DFT results

compound & space group & case & theory & remark & result \\
\hline
hexagonal Ti & #194 & Ca substituting for Ti at the unstable stacking fault for 1/3[-12-10] slip on (10-10) & DFT (r2SCAN) & this method probably overstates the magnetism & d_min(Ca–X) at the site nearest the fault plane, X = any neighboring atom 2.80 Å; d_NN(Ca) far from the fault 2.984 Å \\
CHCHCCH* dissociation into C2H2* and CHC* on the Hf/N-terminated HfN(100) surface & - & - & harmonic transition-state theory on optB88-vdW//rev-vdW-DF2 & the same calculation in rev-vdW-DF2 missed its lab check on barriers & base-10 logarithm of the forward reaction rate constant in s⁻¹ at 200 °C 0.2; base-10 logarithm of the forward reaction rate constant in s⁻¹ at 300 °C 2.5; base-10 logarithm of the forward reaction rate constant in s⁻¹ at 400 °C 4.1; log10 of the site-normalized backward rate constant in s⁻¹ at unit coverages, 300 °C 6.3 \\
amorphous InGaZnO4 & - & O atom (neighbours Ga at 1.86 Å (which has 4 O), Zn at 2.05 Å (5 O), Zn at 2.06 Å (4 O), In at 2.20 Å (5 O); 2.38 Å from the defect) at an O vacancy with one H 2.7 Å away (charge -1; as H on metal; the missing O was bonded to 1 In and 2 Zn; the metals nearest to the vacant site are Zn at 1.2 Å, Zn at 1.8 Å, In at 2.3 Å, Ga at 2.9 Å and Ga at 2.9 Å) & HSE06 on r²SCAN geometries & such values missed their lab check; a learned potential made the glass; metals trap two of the electrons, and in HSE06 such forms are almost never as stable as charge +1; the sign means little, as η is near 1 & NQCC C_Q for ¹⁷O -1.24 MHz; asymmetry parameter of the nuclear quadrupole interaction 0.97 \\
Si adatom on Zr(0001) & - & - & transition-state theory on r²SCAN+rVV10 with PBEsol's prefactor & this method missed its lab check on barriers; the slab's magnetism may be an artefact; only a scale, as the barrier is under 3 kT & Γ_hop per path in the easiest direction at 100 °C 4.1e+11 s⁻¹; Γ_hop per path in the easiest direction at 250 °C 8.9e+11 s⁻¹; Γ_hop per path in the easiest direction at 400 °C 1.4e+12 s⁻¹ \\